Q: What does rev-vdW-DF2 with HSE06 band edges give for Bi_{Si} in hafnon (HfSiO4) (with the pure elements as reservoirs) (remark: not converged with the cell's size; not checked against measurements)?
A: The defect formation enthalpy with the Fermi energy at midgap is 9.03 eV and the favored charge state for the Fermi level at the gap center is -1 e.

Q: What does ωB97X-D3(BJ) give for the gas-phase SiBr(CH3)3···Al(CH3)3 adduct formed prior to ligand exchange to Si(CH3)4 and Al(CH3)2Br (singlet)?
A: The distance between the Al and Br atoms that become bonded in the reaction is 2.70 angstrom and the Al-Br Mayer bond order (bond formed by the reaction) is 0.30.

Q: What does PBEsol give for Cl on the Al site at the metastable θ-CuAl2(001) (Al-terminated)‖WC-type TaN(0001) (N-terminated) coincidence interface (one solute atom per 1.08 nm², matched at 3:15 surface cells, rotated by 15°, TaN strained by 0.1% and -3.7%) (remark: the same calculation in r2SCAN missed its lab check; an idealized interface, with no sites tried inside the TaN; the clean interface may be only metastable; may depend strongly on the coverage; a lower structure may exist; the fracture surfaces are metastable; a lower, rearranged form isn't counted; the conductor would break within itself first)?
A: The Rice-Wang strengthening energy per solute atom (positive = strengthening, negative = embrittling), solute remaining on the CuAl2 surface is -2.57 eV.

Task: estimate the HISS result for the Cr_{i}–Au_{Si} complex in Si (net spin 2 μB at charge +1 and 3 μB at charge 0) (remark: may be a broken-symmetry spin state; such barriers missed their lab check, and real ones can be far lower).
Answer: Marcus electron-capture barrier, q = +1 2.48 eV and Marcus barrier for hole capture in charge state 0 0.20 eV

Q: What does PBEsol on r2SCAN geometries give for interstitial Rh in amorphous ZrO2 (charge +2, Fermi level at mid-gap, mean over cells' lowest sites) (remark: not checked against measurements; a learned potential made the glass)?
A: The solution energy relative to bulk Rh is 1.91 eV and the solution energy relative to an isolated Rh atom is -4.76 eV.

Q: What does optB88-vdW//rev-vdW-DF2 give for SiHCl3 adsorbed on Si-terminated MnP-type RhSi(011) (axes b < a < c) precovered with 10.1 F per nm² (1.58 nm² cell) (remark: the same calculation in rev-vdW-DF2 missed its lab check on clean surfaces; the surface itself rearranges; the layer rearranges into a lower form than its reference; may include a further rebuilding of the surface)?
A: The adsorption energy, with more negative values meaning stronger binding is -0.63 eV.

Task: estimate the r2SCAN+rVV10 result for the removal of one surface atom as RuF2(g) on Ru(0001), with a quarter layer of O in hcp hollows (2×2), after adsorbing 15.9 F per nm² (1.01 nm² cell) (remark: not checked against measurements; a rebuilt layer, which a real surface needn't reach; an upper bound).
Answer: ΔE_removal at the most favorable site found, with any ligands drawn from the surface 3.90 eV

Q: What does PBEsol give for As_{i} in 4H-SiC (4H polytype, neutral, 1 unpaired electron) (remark: from a small supercell, whose images affect the defect strongly; rough, as a distortion around the defect is nearly unstable)?
A: The radial force constant kr between As and each of its 2 nearest Si neighbours is 15.0 eV/Å², the As–Si stretching force constant for the 3rd nearest Si atom is 14.6 eV/Å² and the spring constant along the line from arsenic to the 4th closest silicon atom is 13.8 eV/Å².

Q: What does RPBE//rev-vdW-DF2 give for the reaction SiHI2* → SiI2* + H* on Si-terminated HfSi(210) (axes b < c < a) (remark: not checked against measurements; an adsorbate has partly split)?
A: The reaction energy relative to isolated adsorbed species, without coadsorbate interactions is 0.11 eV.

Q: What does LC-ωPBE-D3(BJ)/SMD//B3LYP-D4 give for the aqueous cleavage of the Si-N bond of Si(OH)3-N(CH3)SiH3 (a cluster model of SiCN) by F⁻ (3 further explicit waters, etchant at 1 mol/L, associative path) (remark: this method missed its lab check)?
A: The Gibbs free energy of the third intermediate (adduct) relative to the separated reactants at 25 °C is 42.3 kJ mol⁻¹, the ΔG(TS4) vs. separated reactants (Si–N cleavage, 25 °C) is 48.5 kJ mol⁻¹ and the relative Gibbs energy of the post-reaction complex (25 °C, separated reactants as zero) is 1.1 kJ mol⁻¹.

Task: estimate the LAK on r2SCAN geometries result for an O atom (bonded to 3 Ga at 1.88 to 1.90 Å) (the lower in coupling of 2 such) in amorphous indium gallium oxide with an atomic In:Ga ratio of 1:5 (defect-free, quenched sample 7) (remark: such values missed their lab check; a learned potential made the glass).
Answer: ¹⁷O QCC (C_Q) 4.67 MHz

Q: What does r²SCAN give for the Si-Ti pair (Si on Cu's site and Ti on Cu's site) in Cu in Fm-3m (108-site supercell, 3.57 Å apart, on lattice sites 3.57 Å apart, sharing 4 host neighbours)?
A: The relaxation volume difference ΔΩ_rel (pair minus sum of isolated defects) is -0.2 Å^3, the greatest distance moved by a host atom is 0.05 angstrom, the Bader charge on Si is 0.11 e, the minimum Si-Cu distance is 2.51 angstrom, the off-center displacement of Si is 0.01 angstrom and the Bader charge on Ti is 1.38 e.

Q: What does r2SCAN+rVV10 give for polar orthorhombic (Pca21) Hf0.5Zr0.5O2 with Sc on 12.5% of the cation sites and compensating vacancies on 3.12% of the O sites ((001) film at -2% biaxial strain, one quasi-random Hf14Zr14Sc4O62 cell, lowest unconstrained path found for polarization reversal in 32 formula units) (remark: the polar phase is strongly distorted)?
A: The volume per cation site at the transition state is 32.42 Å^3 and the calculated band gap (at the transition state) is 4.2 eV.

Q: What does LDA give for 4-layer GaS with AbbA CaaC AbbA BccB stacking (sites lettered from the bottom, anions in capitals) (remark: not checked against measurements; the LDA lacks long-range dispersion)?
A: The interlayer binding energy per interface is 8.46 meV Å⁻².

Task: estimate the HISS result for a gallium vacancy near the interface of HfO2 with the (110) surface of GaAs (5.0 Å into the GaAs from interface 2, the lower (110) face of GaAs against HfO2, at a site bonded to 4 As) (remark: one site in one model; a broken-symmetry spin state; the same calculation in HSE06 missed its lab check).
Answer: U_eff = E(q+1) + E(q−1) − 2E(q) at q = -2 0.36 eV

Q: What does DD-PBE0 on r2SCAN geometries give for interstitial Rh in amorphous SnO2 (Fermi level at mid-gap) (remark: not checked against measurements; a learned potential made the glass; charge or spin leaves the guest in some cells; an electronic state is unsure; this method may prefer other sites)?
A: The energetically favored charge state is 3 e.

Q: What does HSE06 ΔSCF on r2SCAN+rVV10 geometries give for a surface O atom (bonded to H and Zr, and to Ga of the adsorbate; level with the adsorbate-free surface's top heavy atom; one of 2 alike) beside the adsorbed product of the step O-H* + GaMe3 → O-GaMe2* + CH4 on hydroxylated monoclinic ZrO2(-111), with 2.3 terminal OH, 2.3 bridging OH and 2.3 H2O per nm² (coverage 0.75 per nm²) (remark: its lab check passed, but had no case like this; the product may have lower forms)?
A: The EB(O 1s) (adsorbate-free surface E_vac = 0, calibrated to one experimental line) is 536.26 eV and the O 1s chemical shift referenced to the substrate's own O 1s line is 1.76 eV.

Q: What does harmonic transition-state theory on rev-vdW-DF2 give for HCOOH* dissociation to HCOO* + H* on I/Mo(110) with 5.3 I atoms/nm² (1.12 nm² cell) (remark: this method missed its lab check on clean surfaces' barriers; the layer rearranges into a higher form than its reference, and a lower one may exist; any barrier to entering the layer is left out)?
A: The log10 of the reactive uptake coefficient at 300 °C, excluding site blocking by the layer is 0.0.

Q: What does LDA give for polar orthorhombic (Pca21) HfO2 with Sr on 3.12% of the cation sites and Ta on 6.25% of the cation sites (stress-free, one quasi-random Hf29Ta2SrO64 cell) (remark: not checked against measurements)?
A: The K_VRH is 230 GPa and the isotropic aggregate shear modulus, (GV + GR)/2 is 116 GPa.

Task: estimate the r2SCAN on r2SCAN+rVV10 geometries result for a free-standing (101) slab of polar orthorhombic (Pca21) HfO2 with 8 cation layers (polar axis c, with 3 HF taken up on each face per 36 Å² cell) (remark: not checked against measurements; includes the effect of the field from its faces' net charge; the bare film is only metastable; it may have no barrier to the lower form; only metastable).
Answer: adsorption energy per HF relative to the bare film (negative if favorable) -2.110 eV

Q: What does r²SCAN give for interstitial H near the interface of amorphous Y2O3 on amorphous SiO2 (3.8 Å into the amorphous Y2O3 from interface 1, bonded to 1 O at charge +2, bonded to 3 Y at charge -1, Fermi level at the VBM of amorphous Y2O3, against H2 molecules) (remark: one site in one model; not checked against measurements)?
A: The defect formation energy in charge state +1 is -2.49 eV.

Task: estimate the HSE06 result for Nb_{Al} in Al3GaP4 in #215 (an ordered alloy).
Answer: Nb–P nearest-neighbour bond length for charge +2 2.40 angstrom, displacement of Nb from the lattice site in charge state +2 0.02 angstrom, Nb–P nearest-neighbour bond length for charge +1 2.42 angstrom, displacement of Nb from the lattice site in charge state +1 0.02 angstrom, Nb–P nearest-neighbour bond length for charge 0 2.45 angstrom and displacement of Nb from the lattice site in charge state 0 0.01 angstrom

Task: estimate the r²SCAN result for In on W's site in WN in Pm-3m (rich limits set by the pure elements or spontaneous vacancies, ignoring other compounds) (remark: not checked against measurements).
Answer: In impurity formation energy in the W-rich limit, referenced to bulk In 3.83 eV and In impurity formation energy in the N-rich limit, referenced to bulk In 2.87 eV

Q: What does DD-PBE0 on HSE06 geometries give for the Cu_{i}–N_{O} complex in alpha-Al2O3 (charge +3, spin 3/2, about C1 symmetry, nucleus: O with 4 Al at 1.90 to 2.13 Å and 1 Cu at 1.92 Å, 2.74 Å from the atom with the most spin, mean of 2 alike) (remark: the sign means little, as η is near 1)?
A: The ¹⁷O quadrupolar coupling constant CQ is -2.98 MHz.